Calculated properties

H-loss step CHCCC* → CCCC* + H* on the ScSi(010) slab (Sc/Si-terminated, bulk cell edges c < a < b) by rev-vdW-DF2 => C-H distance in the transition state (breaking bond) 1.68 Å, magnitude of the transition state's imaginary frequency (rigid slab) 878 cm-1, net Bader charge on the adsorbate in the transition state -3.39 e, zero-point correction to the forward barrier -0.16 eV
an antiparallel bilayer of MgI2 in AbC AcB stacking, sites lettered from the bottom, anions in capitals by HSE06-D3(BJ) on r²SCAN+rVV10 geometries (remark: not checked against measurements) => electrostatic potential step (vacuum above minus below) 4.7 mV
the reaction IrO(CH2CHCH2)* → Ir(CH2CHCH2)* + O* on Ir(100) by optB88-vdW//rev-vdW-DF2 (remark: the same calculation in rev-vdW-DF2 missed its lab check) => activation barrier from the adsorbed reactant 0.68 eV
gaseous MgCl(SMe), name: chloro(methanethiolato)magnesium by binary-encounter-Bethe (BEB) theory on G0W0 levels//ωB97X-D3(BJ) (remark: not checked against measurements) => electron energy at the peak of the ionization cross section 61 eV